According to PBE, N substituting for O (site 3 of 6) in Mg3InGaO6 in R3m (1 in 18) has a net spin moment of the cell of 1 μB and a largest spin moment on one atom of 0.740 μB.
According to PBE, a neutral N vacancy (next to 1 Al and 3 B) in AlBN2 in P3m1 (under -1% of biaxial strain in the (0001) plane, 36-atom cell) (remark: doubtful) has a net spin moment of the cell of 1 μB.
According to LAK, Ga2Al3Sb5 in Cm has a theoretical widest gap near the Fermi level of 1.087 eV and a theoretical gap between filled and empty levels of 1.087 eV.
According to PBE, Sb substituting for Ge (site 1 of 2) in SnGeSiN4 in Pm (1 in 4) has a lattice constant a of 8.359 Å, a lattice constant b of 3.191 Å, a lattice constant c of 8.248 Å, a mean distance from the doped site to its 4 nearest neighbours of 2.051 Å and a change in volume per atom of 2.675 %.
At the PBEsol level, a neutral indium vacancy defect in Cu2InAlSe4 in P-3m1 (32-atom simulation cell) (remark: doubtful) shows a net spin moment of the cell of 0.000 μB and a largest spin moment on one atom of 0.000 μB.
According to HSE06, a freestanding sheet of WMoS3Se in Cm (number of layers: 1) has a theoretical band gap of 2.36 eV.
According to WC, NbNiSi(110) in F-43m (film 4.0 angstroms in thickness) has a density of states within about 0.2 eV of the Fermi level of 1.172 states/eV per atom.
At the PBEsol level, a neutral magnesium vacancy defect in MgZn4O5 in R-3m (relative to the pure elements, supercell of 40 atoms) shows a defect formation energy of 6.92 eV.
According to r2SCAN+rVV10, chalcostibite copper antimony disulfide(100) (film 9.0 angstroms in thickness) has an electron affinity of 4.76 eV. Experimentally, CuSbS2 (Pnma) has an electron affinity of 3.43 eV (XPS).
According to LDA, the (110) surface of MnNiO2 in P4/mmm (6.5 Å film) (remark: not the ground state) has a work function of 4.01 eV.
According to PBE, WGeSi in I4mm has a volume of 14.6 Å³ per atom.
According to PBE, Fe2Co(001) in Fmmm (film 6.0 angstroms in thickness) has a surface energy of 2.49 J/m².
According to r2SCAN, SnGe2C3(010) in Imm2 (10.0 Å slab, dangling bonds saturated with H) has an ionization potential of 4.41 eV.
At the r2SCAN level, InGa2Al2Sb5 in R3m shows a volume of 30.3 Å³ per atom.
At the SevenNet-l3i5 (machine-learned potential) level, LaCu2InO4 in C2/m (remark: without LO-TO splitting) shows a top optical phonon of 631 cm⁻¹.
At the PBE level, Al2Cu in C2/m (remark: doubtful) shows a density of states within about 0.4 eV of the Fermi level of 0.341 states/eV per atom.
At the r2SCAN level, NbW2Mo3 in Cmm2 shows a density of states within about 0.2 eV of the Fermi level of 0.459 states/eV per atom.
According to r2SCAN+rVV10, Bi substituting for Te (site 2 of 4) in WMo3Se4Te4 in P3m1 (1 in 12) (remark: doubtful: the moment doesn't fit the electron count, so bands are partly filled on this k-mesh) has a net spin moment of the cell of 0.749 μB and a largest spin moment on one atom of 0.119 μB.
According to PBEsol, LaGa6 in P4/nbm has a theoretical band gap of 0.00 eV.
At the PET-MAD-S 1.6 (machine-learned potential) level, InGaAlBSb4(010) in Cm (film 6.4 angstroms in thickness) shows a surface energy of 0.47 J/m².
At the PBEsol level, LiYAlSi2(100) in Imm2 (film 4.0 angstroms in thickness) shows a density of states within about 0.2 eV of the Fermi level of 0.559 states/eV per atom.
According to PBEsol, YNi2Rh3 in Cmmm has a density of 9.502 g/cm³, a mean distance to the nearest neighbour of 2.538 Å, a lattice constant a of 4.887 Å, a lattice constant b of 8.836 Å, a lattice constant c of 4.168 Å and a mean distance from Ni to its 6 nearest neighbours of 2.477 Å.
According to PBE, SrMgAlTaO6 in F-43m has a highest zone-centre vibration of the computed cell of 879.9 cm⁻¹.
According to PBEsol, Ge2BiSbTe5 in Cm has a mean distance from Sb to its 6 nearest neighbours of 3.045 Å and a mean distance from Bi to its 6 nearest neighbours of 3.090 Å.